Computed values

a mean-field microkinetic model on RPBE//rev-vdW-DF2 (worse than guessing on published processes) run on thermal ALD of RuAl on Al-terminated RuAl(100) from Ru(acac)2(CO)2, then AlH(CH3)2, doses: 10 Pa for 2 s then 100 Pa for 10 s, with 5 s purges, acac: acetylacetonate (remark: this model missed its lab check; the precursor already loosens a ligand as it lands; the model has no sink for the precursor's carbon, so any that stays limits growth; some by-products' volatility is assumed; no growth of RuAl, with solid Al2O3 favoured; that may be false, as this functional puts deposition too far uphill) finished: net growth per cycle (GPC) of Al at 200 °C = 0.26 atoms/nm²
optB88-vdW on rev-vdW-DF2 geometries run on bare monoclinic ZrO2(001), ordered monolayer of the sulfonic acid C6H6O3S (R-SO3H → RSO3* + H*, R = phenyl, H* on a surface anion), 3.73 molecules per nm², 1 per cell (remark: not checked against measurements; the surface may rebuild to a lower form; includes a rearrangement of the surface) finished: per-molecule reaction energy ΔEr (from the uncoated surface and gaseous reactant, ΔEr < 0 favorable) = -3.05 eV
r2SCAN+rVV10 run on hydroxylated monoclinic HfO2(-111), with 2.3 terminal OH and 2.3 bridging OH per nm², reaction O-Mg(C5H5)* + H2O → O-Mg(OH)* + CpH (co-reactant's ligand exchange; following O-H* + MgCp2 → O-Mg(C5H5)* + CpH; the grafted Mg is bonded to two O and one OH of the surface), 1.31 nm² cell (remark: this method missed its lab check on barriers; a higher saddle may lie on the way; the barrier may be largely the molecule's release from another site; the saddle covers only a later part of the step; the saddle covers only part of the step) finished: reverse barrier from the adsorbed products = 0.53 eV
LAK on r2SCAN geometries run on Cd-doped GaSb (F-43m, 2.7×10²⁰ cm⁻³, 1.56% of Ga sites substituted), periodically repeated neutral impurity, at the pure host's r2SCAN+rVV10 lattice constants, SOC not included (remark: the same calculation in HSE06 missed its lab check) finished: calculated doping-induced change in the separation of the host-like conduction and valence band edges = -0.036 eV
RPBE on r2SCAN+rVV10 geometries run on polar orthorhombic Hf₀.₅Zr₀.₅O₂(001) thin film (space group Pca2_1) with molybdenum (001) top and bottom electrodes shorted together, thickness 8 cation planes, chemically ordered alloy, bcc-Mo strained in plane to the ferroelectric, atomically sharp interfaces, monodomain, polarization with respect to the cubic fluorite phase (remark: not checked against measurements; the electrode is strained by up to 5.6%) finished: Ez in the film (+z along the out-of-plane polarization) = 2.3 MV/cm
harmonic transition-state theory on RPBE//rev-vdW-DF2 run on the reaction SiH3CH3* → CH3* + SiH3* on Ni-terminated δ-Ni2Si(100) (axes b < a < c) precovered with 7.6 CH3 per nm², 1.05 nm² cell (remark: the layer rearranges into a higher form than its reference, and a lower one may exist; the search may have missed a lower arrangement of the layer; only an estimate, as no saddle converged; the reactant is unbound in this method, so this means little) finished: log10(k1/s⁻¹), forward step, T = 200 °C = -26.8, log10(k1/s⁻¹), forward step, T = 300 °C = -20.4, log10(k1/s⁻¹), forward step, T = 400 °C = -15.9
ωB97X-D3(BJ) run on gaseous MoCl3(NCMe)2⁻, quintet, in loosely held pieces, anion of: bis(acetonitrile)trichloromolybdenum (remark: a ground state's spin is unsure) finished: lowest net atomic charge on Cl from Hirshfeld population analysis = -0.45 e, maximum Hirshfeld partial charge among the Cl atoms = -0.44 e
r2SCAN on HSE06 geometries run on alpha-aluminum oxide (space group #167), Ca-on-Al substitution next to a Ca-on-Al substitution, q = -1, S = 1/2, approximately C1 symmetry finished: total spin population on the Al atoms = -0.01 electrons, total spin population on the Ca atoms = 0.01 electrons, total spin population on the O atoms = 1.00 electrons
LC-ωPBE-D3(BJ)/SMD//B3LYP-D4 run on Si-Ge bond breaking by NH₂O⁻(aq) in SiGe modeled as a SiH(GeH₃)₂-GeH₃ cluster, 3 extra explicit H2O, [etchant] = 1 M, associative pathway (remark: this method missed its lab check; no saddle was found, so a constrained structure stands in for it) finished: G_rel of the 1st TS (forming Si–O bond, 25 °C, zero at separated reactants) = 34.3 kJ/mol, Gibbs free energy change ΔG on going from the separated reactants to the second TS (Si–Ge scission) at 25 °C = 57.4 kJ/mol
DD-PBE0 on HSE06 geometries run on diamond cubic Si (space group Fd-3m), Pt on Si's site next to interstitial Na, charge 0, spin 1/2, about C1 symmetry, nucleus: Si with 1 Pt at 2.32 Å and 3 Si at 2.33 to 2.38 Å, 2.32 Å from the atom with the most spin (remark: the ground state is unsure) finished: spin density integrated over the atom's Voronoi cell = 0.102 electrons
DD-PBE0 + transition-state theory with r2SCAN prefactors run on an O vacancy holding one H in amorphous In2O3, mean over sites (remark: a learned potential made the glass; not checked against measurements; in r2SCAN it would probably ionise first at some sites) finished: lg(k/s⁻¹) for the lowest-barrier H jump from metal to metal at 400 °C in charge state +1 = 0.2
PBEsol + harmonic transition-state theory on rescaled r2SCAN geometries and vibrations run on cobalt monosilicide (CoSi) (space group #198), I diffusing interstitially, ground state I on a Si site with the Si atom pushed out, 1 bar I2, dilute limit, no compound formation (remark: not checked against measurements; the small cell strains the interstitial, raising its energy; the small cell strains the saddle, raising its energy; one saddle of the network is mostly a move of host atoms, with an assumed prefactor) finished: log10 permeability in atoms/(m·s) at 100 °C = -170.0, log10 permeability in atoms/(m·s) at 400 °C = -87.1, log10 permeability in atoms/(m·s) at 800 °C = -48.6
binary-encounter-Bethe (BEB) theory on G0W0 levels//ωB97X-D3(BJ) run on gaseous Sc(SH)3, name: tris(sulfanyl)scandium (remark: not checked against measurements) finished: kiz (Maxwellian, Te = 2 eV) = 6.7e-16 m³/s, kiz (Maxwellian, Te = 3 eV) = 5.1e-15 m³/s, kiz (Maxwellian, Te = 5 eV) = 3e-14 m³/s, kiz (Maxwellian, Te = 10 eV) = 1.4e-13 m³/s
optB88-vdW on rev-vdW-DF2 geometries run on clean GaN(10-10) surface, ordered monolayer of the phosphonic acid C10H6F17O3P (R-PO(OH)2 → RPO3H* + H*, R = 1H,1H,2H,2H-perfluorodecyl, H* on a surface anion) (remark: not checked against measurements; a small difference, which magnifies errors; at one density or more, protons moved, so the layer isn't quite the equation's product) finished: reaction energy per additional molecule as coverage goes from 2.03 to 2.43 nm⁻² (negative if favourable) = -6.1 eV, reaction energy per additional molecule as coverage goes from 2.43 to 3.04 nm⁻² (negative if favourable) = -7.0 eV
r2SCAN+rVV10//rev-vdW-DF2 run on formation of cyclo[C(CH₂CH₂)CHCHCHCH]* and H* from adsorbed C5H4Et on Ir(100) (remark: the same calculation in rev-vdW-DF2 missed its lab check) finished: energy barrier for the surface reaction from the adsorbed initial state = 0.37 eV
HSE06 on r2SCAN geometries run on AlAs (F-43m) with Se on 6.25% of the As sites (1.4×10²¹ cm⁻³), periodic array of neutral dopants, at the undoped r2SCAN lattice, no spin-orbit coupling (remark: this method missed its lab check) finished: calculated change in Eg on adding as many electrons to the undoped host in jellium = -0.069 eV, conductivity effective mass of the undoped host with an equal electron concentration in jellium = 0.417 m_0, bare plasma energy of the jellium-doped host at the same electron density = 2.13 eV
optB86b-vdW on r2SCAN geometries run on molybdenum monocarbide (MoC) (space group #187), vacancy-mediated Sn diffusion, at a Mo lattice site with a paired Mo vacancy, rich limits bounded by the pure elements or by spontaneously forming vacancies, no competing compounds included (remark: the same calculation in r2SCAN missed its lab check; diffusion in real samples may be far faster) finished: diffusion activation energy at the equilibrium vacancy concentration under Mo-rich conditions = 8.78 eV, diffusion activation energy at the equilibrium vacancy concentration under C-rich conditions = 8.33 eV
r2SCAN+rVV10 run on a shorted capacitor of tetragonal (P4mm) BaTiO3 (001) on SrO-ended SrRuO3(001) and under Pt(001), 17 cation planes thick, ending in TiO2, cubic perovskite SrRuO3 and fcc Pt strained to fit the film, abrupt single-domain model, polarized away from the top interface, at the interface that the polarization points toward (remark: not checked against measurements) finished: interplanar distance from the film's interfacial cation layer to the nearest electrode plane = 1.88 Å, interface-plane rumpling on the electrode side = 0.12 Å, electrode Bader charge (half nearest the interface) = 0.60 e/nm², average Bader charge per O atom in the film's outermost O layer = -1.32 e, max. height of film O above the film's terminating cation layer = -0.10 Å
RPBE run on a single Nb adatom at an A step (with a square microfacet) of Ni(111) (remark: the adatom is metastable, as it's lower once it enters or rearranges the surface) finished: nearest-neighbor Ni distance at the step foot = 2.36 Å, Bader atomic charge at the step foot = 0.92 e, Hirshfeld spin moment, absolute value, at the step's foot = 0.33 Bohr magnetons
HSE06 run on ordered Sc₀.₁₂₅Al₀.₈₇₅N (space group #8), vanadium-on-Al substitution, ordered alloy, Wyckoff position 2a, coordinated by 4 N at an average distance of 1.91 Å, chemical potentials referenced to the elemental phases (remark: a hybrid suits this metal reservoir poorly; not checked against measurements) finished: formation energy with the Fermi level at midgap = 1.05 eV, stable charge state q at midgap EF = 0.00 e, formation energy (charge +2, Fermi level at VBM) = -2.85 eV, formation energy (charge +1, Fermi level at VBM) = -1.41 eV, formation energy (charge 0, Fermi level at VBM) = 1.05 eV, formation energy (charge -1, Fermi level at VBM) = 5.32 eV
rev-vdW-DF2 run on Pb_Te in free-standing monolayer 2H-MoTe₂ (remark: not checked against measurements) finished: E_f(q=0) relative to fcc Pb and solid Te = 2.05 eV
LDA run on rutile-phase TiO₂ containing 2 Y in place of Ti and 1 vacant O site per 8 formula units, lowest-energy config. found, fully strained (101) epi film on SnO₂, SG P1 (remark: not checked against measurements; the film keeps a shear from its dopants' order) finished: in-plane misfit strain from the basal lattice constant (tensile positive) = 0.61 %, in-plane strain imposed via lattice parameter c (positive = tensile) = 2.96 %
PBEsol run on MoSi2, step along [1-10] on the (110) surface, C11b structure, unreconstructed, one layer high, from the vicinal (3 3 -2) surface with terraces 11.7 Å wide, second lowest-energy edge termination in PBEsol at midway chemical potentials, whose least coordinated atom is Si with 5 neighbours, stoichiometric finished: step relaxation energy per period (unrelaxed minus relaxed) = 200 meV, additional missing neighbours per period along the step compared with the terraces (within 3.13 Å) = 4, translational period parallel to the ledge = 4.51 Å, step height h = 2.26 Å
r2SCAN with HSE06 band edges run on hafnon (hafnium silicate), Zr-on-Si substitution, growth conditions chosen to minimise the dopant's formation energy, chemical potentials of -1.96 eV (Zr) and -0.01 eV (Si) referenced to the elements (remark: not converged with the cell's size; not checked against measurements) finished: formation energy (charge 0, Fermi level at VBM) = 3.12 eV, formation energy (charge -1, Fermi level at VBM) = 9.72 eV, formation energy (charge -2, Fermi level at VBM) = 16.12 eV, formation energy (charge -3, Fermi level at VBM) = 23.07 eV, formation energy with the Fermi level at midgap = 3.12 eV